Calculated properties

Calculations on InGaAlSb3 (space group Imm2) with PBEsol yield a D_calc of 5.189 g/cm³, a mean distance to the closest neighbouring atom of 2.692 Å, a cell parameter a of 4.430 Å, a b of 4.437 Å, a lattice constant c of 18.78 Å and a mean bond length between the Sb site and its 4 nearest neighbours of 2.715 Å.

Calculations on Tl2ZnZrS4 (space group C2/m) with PBE yield a D_calc of 6.054 g/cm³, a mean distance to the closest neighbouring atom of 2.650 Å, a cell parameter a of 15.03 Å, a b of 3.713 Å, a lattice constant c of 6.862 Å and an angle between the a and c axes of the conventional cell of 96.42 °.

With PBE+D3(BJ), we obtain for WVO4 (space group P-6m2) a D_calc of 7.497 g/cm³, a mean distance to the closest neighbouring atom of 2.002 Å, a cell parameter a of 2.793 Å, a lattice constant c of 9.795 Å and a mean bond length between the O site and its 3 nearest neighbours of 2.002 Å.

Calculations on TaGeC2 (space group P3m1) (P3m1 order with 12% unlike pairs) with LDA yield a D_calc of 9.120 g/cm³, a mean distance to the closest neighbouring atom of 2.000 Å, a cell parameter a of 3.262 Å and a lattice constant c of 21.94 Å.

With rev-vdW-DF2, we obtain for MoReTe4 (space group P-6m2) a D_calc of 8.607 g/cm³, a mean distance to the closest neighbouring atom of 2.719 Å, a cell parameter a of 3.587 Å, a lattice constant c of 13.72 Å and a mean bond length between the Te site and its 3 nearest neighbours of 2.719 Å.

With LDA, we obtain for Ba2ScTaO6 (space group P4/mmm) a D_calc of 7.373 g/cm³, a mean distance to the closest neighbouring atom of 2.144 Å, a cell parameter a of 4.048 Å and a mean bond length between the Sc site and its 6 nearest neighbours of 2.072 Å.

Calculations on Al4TeSeS2 (space group Fmm2) with PBEsol yield a D_calc of 3.482 g/cm³, a mean distance to the closest neighbouring atom of 2.509 Å, a cell parameter a of 6.029 Å, a b of 10.76 Å, a lattice constant c of 11.13 Å and an average first-shell bond length around the Al site of 2.973 Å.

With r2SCAN, we obtain for TaBGe2 (space group P3m1) a D_calc of 8.171 g/cm³, a mean distance to the closest neighbouring atom of 2.270 Å, a cell parameter a of 3.781 Å, a lattice constant c of 5.533 Å and a mean bond length between the Ta site and its 7 nearest neighbours of 2.512 Å.

With PBEsol, we obtain for MnAs (space group Fm-3m) a D_calc of 6.646 g/cm³, a mean distance to the closest neighbouring atom of 2.532 Å, a cell parameter a of 5.063 Å and a minimum distance from Mn to any other atom of 2.532 Å. As measured, MnAs (P63/mmc) has a density of 6.3 g/cm³.

With PBE, we obtain for Mg2Au3Zn (space group R-3m) a D_calc of 10.50 g/cm³, a mean distance to the closest neighbouring atom of 2.749 Å, a cell parameter a of 5.595 Å, a lattice constant c of 12.34 Å and a mean bond length between the Au site and its 6 nearest neighbours of 2.736 Å.

With r2SCAN, we obtain for Sr2HfPbO6 (space group P4/mmm) a D_calc of 7.526 g/cm³, a mean distance to the closest neighbouring atom of 2.240 Å, a cell parameter a of 4.174 Å, a lattice constant c of 8.322 Å and a mean bond length between the Pb site and its 6 nearest neighbours of 2.100 Å.

With PBE, we obtain for Fe2MnNi5 (space group Pmmm) a D_calc of 8.335 g/cm³, a mean distance to the closest neighbouring atom of 2.497 Å, a cell parameter a of 3.523 Å, a b of 3.585 Å, a lattice constant c of 7.257 Å and a mean bond length between the Mn site and its 12 nearest neighbours of 2.555 Å.